wurtzite InAs (P63mc), (10-10) surface, 14.9 Å film | r2SCAN | ionization potential (IP): 5.08 eV [expt.: InAs (F-43m): ionisation energy 5.3 eV (photoemission threshold)]
ZrPtS2Se2 (Pm) | LDA | me*: 0.36 m_e
monoclinic GaIn5Se6 (Cm), ultrathin sheet, layer number N = 1 | r²SCAN+D3(BJ) | cleavage energy Ecl: 0.26 J/m2
tetragonal Ga2S2Te (I4_1md) | PBEsol | a-axis length: 7.078 angstrom | cell length c: 10.16 angstrom
ordered GaTe0.5Se0.5, ultrathin sheet | PET-OMAD-S (machine-learned potential) | largest normal-mode wavenumber at the simulation cell's Brillouin-zone center: 284.8 cm^-1
tetragonal PbSiGe2 (P-4m2), B_{Si} center, 1 of 8 replaced | r2SCAN | average DOS within approximately ±0.4 eV of the Fermi level: 0.145 states/eV per atom
2H-WSe2 (P6_3/mmc), neutral W_{Se} center, 24-atom supercell | PBE (remark: doubtful: the moment doesn't fit the electron count, so bands are partly filled on this k-mesh) | total spin moment ms of the cell: 1.655 μB | maximum local spin moment: 0.843 μB
(0 1 0) monoclinic NaHS surface (P2_1/m), 9.0 Å thick layer | r²SCAN+D4 | ionization potential (IP): 5.67 eV
InAlPAs (R3m), (11-20) surface, 8.2 Å film | PBE | electron affinity χ: 3.95 eV
monoclinic BiSb3Se4Te2 (Pm), ultrathin sheet, 2-layer slab | r²SCAN+rVV10 | electron affinity χ: 4.68 eV
monoclinic TiW2HfSi4 (Pm), As_{Si} center (site 1 of 8), 1 of 16 replaced | PBEsol | ΔE_sub: 0.51 eV
MgZnO2 (Cmmm), neutral Zn vacancy, 32-atom cell, from the pure elements | PBE (remark: doubtful: it includes the strain energy of another functional's geometry) | formation energy E_f: 6.22 eV